Computed values

compound	symmetry	case	theory	lowest zone-centre optic mode frequency (negative when imaginary) [cm-1]
WAg	#65	-	EAM (force field)	54.18
Ga₂AlAs₃	#44	-	GFN1-xTB (tight binding)	60.41
Sr₂Ag₂CTe	#187	-	PET-OMat-S (machine-learned potential)	-65.33
YSc₂In₂N₅	#166	-	MACE-MPA-0 (machine-learned potential)	66.12
Pb₂Mg₃S₄Se	#44	-	PET-OMat-S (machine-learned potential)	-38.69
AuPdPtSn	#216	-	MACE-MPA-0 (machine-learned potential)	86.68
Fe₃Ag₃Ga₂	#47	-	MACE-MPA-0 (machine-learned potential)	68.13
Cs₂SnBr₆ (cesium hexabromostannate(IV))	#225	-	DFT (PBE)	22.22
Cu₂GaAl₂	#156	-	PET-OMat-S (machine-learned potential)	98.48
zinc-blende SiGe	#216	-1.5% biaxial strain parallel to (001)	GFN1-xTB (tight binding)	340.8
PbHgSSe	R3m	-	DFT (PBE)	10.87
NbWTe₄	-	two-dimensional (2D) nanosheet	DFT (r2SCAN)	71.63